## thermal ALD of Mo on Mo(110) from MoF5, then CH3CH2OH, doses: 10 Pa for 2 s then 100 Pa for 10 s, with 5 s purges
a mean-field microkinetic model on rev-vdW-DF2 (worse than guessing on published processes) results
remark: this model missed its lab check; no growth of Mo; that may be false, as this functional puts deposition too far uphill
net number of Mo atoms deposited per unit area per cycle at 200 °C: 0.00 atoms/nm²
net number of Mo atoms deposited per unit area per cycle at 300 °C: 0.00 atoms/nm²
net number of Mo atoms deposited per unit area per cycle at 400 °C: 0.00 atoms/nm²